First-principles data

A (001) slab of gallium aluminum nitride GaAl7N8 (Cm, #8) (top layer Al2N2, then Al2N2 and Al2N2, from the bulk band edges) was studied in r²SCAN, where its ionization potential equals 6.16 eV.